DFT results

We ran DFT-r2SCAN on the (110) face of CoSn4 in Ccce (thickness t = 10.9 Å) (remark: doubtful) and found that its surface energy is 0.7 J/m2.
When the (010) face of CrNiP in Pnma (thickness t = 5.2 Å) is calculated with PET-OMat-S (machine-learned potential) (remark: not the ground state), the surface energy is 1.8 J/m2.
We ran DFT-PBEsol on the (10-10) surface of V2GaC in P63/mmc (5.0 Å film) and found that its surface energy is 3.0 J/m2.
We ran DFT-r2SCAN on the (100) face of RuNiCuAl2 in I4mm (thickness t = 4.4 Å) and found that its surface energy is 2.5 J/m2.
When the (110) face of LiAlSe2 in I-42d (thickness t = 6.2 Å) is calculated with LAK (remark: doubtful: it includes the strain energy of another functional's geometry), the surface energy is 0.6 J/m2.
When the (10-10) face of Au2Cu3InSn6 in P-3m1 (thickness t = 3.7 Å) is calculated with HSE12 (remark: doubtful: it includes the strain energy of another functional's geometry), the surface energy is 0.5 J/m2.
When the (100) face of Ni2AuGa in Pmma (thickness t = 8.9 Å) is calculated with HSEsol (remark: doubtful: it includes the strain energy of another functional's geometry), the surface energy is 1.8 J/m2.
When the (110) face of AgAs2 in P21/c (thickness t = 11.9 Å) is calculated with PET-OMAD-S+D3(BJ) (machine-learned potential), the surface energy is 1.0 J/m2.
We ran SevenNet-0 (machine-learned potential) on the (010) face of Mg5Rh6Si in Cmmm (thickness t = 12.9 Å) and found that its surface energy is 1.8 J/m2.
We ran DFT-HSE06 on the (11-20) surface of Ru2PtNiAl4 in R-3m (6.3 Å film) (remark: doubtful: it includes the strain energy of another functional's geometry) and found that its surface energy is 2.1 J/m2.
We ran MACE-MPA-0 (machine-learned potential) on the (001) surface of SmScSi in I4/mmm (7.8 Å film) and found that its surface energy is 0.7 J/m2.
When the (100) surface of Pd4Au3Al in I4/mmm (8.2 Å film) is calculated with EAM (force field), the surface energy is 1.3 J/m2.
When the (100) surface of Pb2SnSSe2 in Imm2 (8.5 Å film) is calculated with vdW-DF (remark: doubtful: it includes the strain energy of another functional's geometry), the surface energy is 0.3 J/m2.
We ran DFT-PBEsol on the (100) surface of CoSi in Pnma (7.9 Å film) and found that its surface energy is 3.2 J/m2.
We ran SevenNet-l3i5 (machine-learned potential) on the (100) surface of Ba4LaO5 in I4 (12.8 Å film) and found that its surface energy is 0.2 J/m2.
When the (010) face of Ba4Sr2Ca3 in C2/m (thickness t = 9.3 Å) is calculated with HISS (remark: doubtful: it includes the strain energy of another functional's geometry), the surface energy is 0.3 J/m2.
We ran DFT-PBEsol on the (001) surface of LiGaSi2O6 in C2/c (7.4 Å film) and found that its surface energy is 1.4 J/m2.
We ran MS-PBEl on the (010) face of Sc3NiZn2 in Cmmm (thickness t = 6.9 Å) (remark: doubtful: it includes the strain energy of another functional's geometry) and found that its surface energy is 1.5 J/m2.
We ran DFT-r2SCAN on the (001) face of Ta2Mo2C3 in C2/m (thickness t = 15.6 Å) and found that its surface energy is 2.4 J/m2.
When the (001) face of scheelite ScVO4 (thickness t = 10.5 Å) is calculated with PBEsol+U, the surface energy is 0.6 J/m2.
We ran DFT (LDA) on the (010) face of ZnSnO3 in Pnc2 (thickness t = 15.6 Å) (remark: doubtful: it includes the strain energy of another functional's geometry) and found that its surface energy is 1.4 J/m2.
When the (001) face of Ca2MoN3 in P-1 (thickness t = 11.8 Å) is calculated with DFT-r2SCAN, the surface energy is 1.0 J/m2.
When the (110) surface of YPtGa4 in Cmcm (12.2 Å film) is calculated with DFT-r2SCAN, the surface energy is 1.2 J/m2.
We ran HISS on the (100) face of NbRh2Zn in I4/mmm (thickness t = 6.1 Å) (remark: doubtful: it includes the strain energy of another functional's geometry) and found that its surface energy is 2.7 J/m2.